Ga2SeS in R3m, Cl substituting for S (site 1 of 2), 1 in 8 by MACE-MPA-0+D3(BJ) (machine-learned potential) => energy of substitution 0.17 eV